Q: What does DFT-PBEsol give for LuCuSn intermetallic in P6_3mc (DFT-r2SCAN optimised crystal structure)?
A: The ballistic conductance per area (across the (0001) plane) is 0.0998 ×10¹⁵ S/m², the ballistic conductance per area (across the (10-10) plane) is 0.170 ×10¹⁵ S/m², the ballistic conductance per area (across the (11-20) plane) is 0.175 ×10¹⁵ S/m² and the ballistic conductance per area (across the (10-11) plane) is 0.159 ×10¹⁵ S/m².

Q: What does DFT-r2SCAN give for TaRhSi in Pnma (r2SCAN structure, axes b < a < c)?
A: The ballistic conductance per area (across the (001) plane) is 0.135 ×10¹⁵ S/m², the ballistic conductance per area (across the (100) plane) is 0.133 ×10¹⁵ S/m², the ballistic conductance per area (across the (010) plane) is 0.163 ×10¹⁵ S/m², the ballistic conductance per area (across the (110) plane) is 0.153 ×10¹⁵ S/m², the ballistic conductance per area (across the (101) plane) is 0.131 ×10¹⁵ S/m² and the ballistic conductance per area (across the (011) plane) is 0.158 ×10¹⁵ S/m².

Task: estimate the r²SCAN + SOC result for BiReO4 (bismuth rhenium oxide) in Cmcm (r²SCAN meta-GGA geometry, axes labelled b, c, a from longest to shortest).
Answer: ballistic conductance per area (across the (111) plane) 0.410 ×10¹⁵ S/m²

Task: estimate the DFT-PBEsol result for titanium aluminium carbide 312 in P6_3/mmc (DFT-r2SCAN optimised crystal structure).
Answer: ballistic conductance per area (across the (0001) plane) 0.173 ×10¹⁵ S/m², ballistic conductance per area (across the (10-10) plane) 0.464 ×10¹⁵ S/m², ballistic conductance per area (across the (11-20) plane) 0.450 ×10¹⁵ S/m² and ballistic conductance per area (across the (10-11) plane) 0.460 ×10¹⁵ S/m²

Q: What does r²SCAN + SOC give for RuAl6 intermetallic in Cmcm (r2SCAN-optimized geometry with lattice parameters b < a < c)?
A: The ballistic conductance per area (across the (111) plane) is 0.315 ×10¹⁵ S/m².

Q: What does DFT-HSE06 give for Zr3Cu4Ge2 (zirconium copper germanide) in P-62m (DFT-r2SCAN optimised crystal structure)?
A: The ballistic conductance per area (across the (0001) plane) is 0.212 ×10¹⁵ S/m², the ballistic conductance per area (across the (10-10) plane) is 0.216 ×10¹⁵ S/m², the ballistic conductance per area (across the (11-20) plane) is 0.216 ×10¹⁵ S/m² and the ballistic conductance per area (across the (10-11) plane) is 0.226 ×10¹⁵ S/m².

Task: estimate the LAK result for perovskite AlCTi3 (DFT-r2SCAN optimised crystal structure) (remark: the lattice has imaginary phonons at 295 K in one or more functionals).
Answer: ballistic conductance per area (across the (001) plane) 0.479 ×10¹⁵ S/m², ballistic conductance per area (across the (110) plane) 0.438 ×10¹⁵ S/m² and ballistic conductance per area (across the (111) plane) 0.442 ×10¹⁵ S/m²

Task: estimate the r²SCAN + SOC result for Pd3Ga7 intermetallic in Im-3m (DFT-r2SCAN optimised crystal structure).
Answer: ballistic conductance per area (across the (001) plane) 0.447 ×10¹⁵ S/m², ballistic conductance per area (across the (110) plane) 0.413 ×10¹⁵ S/m² and ballistic conductance per area (across the (111) plane) 0.424 ×10¹⁵ S/m²

Task: estimate the r²SCAN + SOC result for ScCu2Si2 in I4/mmm (remark: not checked against measurements).
Answer: ballistic conductance per area (across the (001) plane) 0.387 ×10¹⁵ S/m², ballistic conductance per area (across the (100) plane) 0.415 ×10¹⁵ S/m², ballistic conductance per area (across the (110) plane) 0.400 ×10¹⁵ S/m², ballistic conductance per area (across the (101) plane) 0.415 ×10¹⁵ S/m², ballistic conductance per area (across the (111) plane) 0.399 ×10¹⁵ S/m² and ballistic conductance per area (mean over all planes) 0.407 ×10¹⁵ S/m²

Q: What does DFT-r2SCAN give for Na2Ca2Ta3O10 (sodium calcium tantalum oxide) in I4/mmm (DFT-r2SCAN optimised crystal structure)?
A: The ballistic conductance per area (across the (001) plane) is 0.00127 ×10¹⁵ S/m², the ballistic conductance per area (across the (100) plane) is 0.189 ×10¹⁵ S/m², the ballistic conductance per area (across the (110) plane) is 0.193 ×10¹⁵ S/m², the ballistic conductance per area (across the (101) plane) is 0.187 ×10¹⁵ S/m² and the ballistic conductance per area (across the (111) plane) is 0.192 ×10¹⁵ S/m².

Task: estimate the LAK result for Cs5Cd2Tl11 intermetallic in Amm2 (r²SCAN meta-GGA geometry, axes labelled b, c, a from longest to shortest).
Answer: ballistic conductance per area (across the (111) plane) 0.192 ×10¹⁵ S/m²

Task: estimate the DFT-r2SCAN result for LuTl3 in Pm-3m (r2SCAN structure).
Answer: ballistic conductance per area (across the (001) plane) 0.690 ×10¹⁵ S/m², ballistic conductance per area (across the (110) plane) 0.704 ×10¹⁵ S/m² and ballistic conductance per area (across the (111) plane) 0.687 ×10¹⁵ S/m²

Q: What does r²SCAN + SOC give for Ta2Co intermetallic in I4/mcm (DFT-r2SCAN optimised crystal structure)?
A: The ballistic conductance per area (across the (001) plane) is 0.538 ×10¹⁵ S/m², the ballistic conductance per area (across the (100) plane) is 0.545 ×10¹⁵ S/m², the ballistic conductance per area (across the (110) plane) is 0.558 ×10¹⁵ S/m², the ballistic conductance per area (across the (101) plane) is 0.561 ×10¹⁵ S/m² and the ballistic conductance per area (across the (111) plane) is 0.573 ×10¹⁵ S/m².

Task: estimate the DFT-HSE06 result for Nb3B4 (niobium boride) in Immm (r²SCAN geometry, a < b < c setting).
Answer: ballistic conductance per area (across the (001) plane) 0.607 ×10¹⁵ S/m², ballistic conductance per area (across the (100) plane) 0.803 ×10¹⁵ S/m², ballistic conductance per area (across the (010) plane) 0.710 ×10¹⁵ S/m², ballistic conductance per area (across the (110) plane) 0.720 ×10¹⁵ S/m², ballistic conductance per area (across the (101) plane) 0.796 ×10¹⁵ S/m² and ballistic conductance per area (across the (011) plane) 0.705 ×10¹⁵ S/m²

Q: What does DFT-HSE06 give for YNiSi3 (yttrium nickel silicide) in Cmmm (r²SCAN meta-GGA geometry, axes labelled b, c, a from longest to shortest)?
A: The ballistic conductance per area (across the (001) plane) is 0.438 ×10¹⁵ S/m², the ballistic conductance per area (across the (100) plane) is 0.462 ×10¹⁵ S/m², the ballistic conductance per area (across the (010) plane) is 0.206 ×10¹⁵ S/m², the ballistic conductance per area (across the (110) plane) is 0.456 ×10¹⁵ S/m², the ballistic conductance per area (across the (101) plane) is 0.422 ×10¹⁵ S/m² and the ballistic conductance per area (across the (011) plane) is 0.432 ×10¹⁵ S/m².

Task: estimate the r²SCAN + SOC result for YWC2 (yttrium tungsten carbide) in Pnma (r2SCAN-optimized geometry with lattice parameters b < a < c).
Answer: ballistic conductance per area (across the (111) plane) 0.362 ×10¹⁵ S/m²

Task: estimate the RPBE result for dizirconium silicide in I4/mcm (remark: not checked against measurements).
Answer: ballistic conductance per area (across the (001) plane) 0.551 ×10¹⁵ S/m², ballistic conductance per area (across the (100) plane) 0.309 ×10¹⁵ S/m², ballistic conductance per area (across the (110) plane) 0.302 ×10¹⁵ S/m², ballistic conductance per area (across the (101) plane) 0.484 ×10¹⁵ S/m², ballistic conductance per area (across the (111) plane) 0.444 ×10¹⁵ S/m² and ballistic conductance per area (mean over all planes) 0.408 ×10¹⁵ S/m²

Q: What does DFT-HSE06 give for TlMo6S8 in R-3 (r2SCAN structure)?
A: The ballistic conductance per area (across the (0001) plane) is 0.193 ×10¹⁵ S/m², the ballistic conductance per area (across the (10-10) plane) is 0.193 ×10¹⁵ S/m², the ballistic conductance per area (across the (11-20) plane) is 0.192 ×10¹⁵ S/m² and the ballistic conductance per area (across the (10-11) plane) is 0.193 ×10¹⁵ S/m².

Task: estimate the TASK result for α-diplatinum silicide (remark: not checked against measurements).
Answer: ballistic conductance per area (across the (001) plane) 0.968 ×10¹⁵ S/m², ballistic conductance per area (across the (100) plane) 0.510 ×10¹⁵ S/m², ballistic conductance per area (across the (110) plane) 0.554 ×10¹⁵ S/m², ballistic conductance per area (across the (101) plane) 0.698 ×10¹⁵ S/m², ballistic conductance per area (across the (111) plane) 0.633 ×10¹⁵ S/m² and ballistic conductance per area (mean over all planes) 0.693 ×10¹⁵ S/m²

Task: estimate the r²SCAN + SOC result for Ba3CrN3 in P63/m (r2SCAN structure) (remark: the structure isn't fully relaxed).
Answer: ballistic conductance per area (across the (0001) plane) 0.120 ×10¹⁵ S/m², ballistic conductance per area (across the (10-10) plane) 0.0155 ×10¹⁵ S/m², ballistic conductance per area (across the (11-20) plane) 0.0153 ×10¹⁵ S/m² and ballistic conductance per area (across the (10-11) plane) 0.0963 ×10¹⁵ S/m²

Q: What does DFT-r2SCAN give for LuIrSi (lutetium iridium silicide) in Pnma (r2SCAN-optimized geometry with lattice parameters b < a < c)?
A: The ballistic conductance per area (across the (001) plane) is 0.221 ×10¹⁵ S/m², the ballistic conductance per area (across the (100) plane) is 0.184 ×10¹⁵ S/m², the ballistic conductance per area (across the (010) plane) is 0.268 ×10¹⁵ S/m², the ballistic conductance per area (across the (110) plane) is 0.249 ×10¹⁵ S/m², the ballistic conductance per area (across the (101) plane) is 0.215 ×10¹⁵ S/m² and the ballistic conductance per area (across the (011) plane) is 0.273 ×10¹⁵ S/m².

Q: What does DFT-HSE06 give for ScAg2 intermetallic in I4/mmm (DFT-r2SCAN optimised crystal structure)?
A: The ballistic conductance per area (across the (001) plane) is 0.392 ×10¹⁵ S/m², the ballistic conductance per area (across the (100) plane) is 0.432 ×10¹⁵ S/m², the ballistic conductance per area (across the (110) plane) is 0.483 ×10¹⁵ S/m², the ballistic conductance per area (across the (101) plane) is 0.444 ×10¹⁵ S/m² and the ballistic conductance per area (across the (111) plane) is 0.472 ×10¹⁵ S/m².

Task: estimate the DFT-PBEsol result for Mg3Pt intermetallic in P6_3/mmc (DFT-r2SCAN optimised crystal structure).
Answer: ballistic conductance per area (across the (0001) plane) 0.677 ×10¹⁵ S/m², ballistic conductance per area (across the (10-10) plane) 0.665 ×10¹⁵ S/m², ballistic conductance per area (across the (11-20) plane) 0.650 ×10¹⁵ S/m² and ballistic conductance per area (across the (10-11) plane) 0.690 ×10¹⁵ S/m²

Task: estimate the DFT-PBEsol result for pentamagnesium digallide in Ibam (structure optimized with r2SCAN, axes chosen so that b > a > c).
Answer: ballistic conductance per area (across the (001) plane) 0.502 ×10¹⁵ S/m², ballistic conductance per area (across the (100) plane) 0.492 ×10¹⁵ S/m², ballistic conductance per area (across the (010) plane) 0.527 ×10¹⁵ S/m², ballistic conductance per area (across the (110) plane) 0.512 ×10¹⁵ S/m², ballistic conductance per area (across the (101) plane) 0.511 ×10¹⁵ S/m² and ballistic conductance per area (across the (011) plane) 0.504 ×10¹⁵ S/m²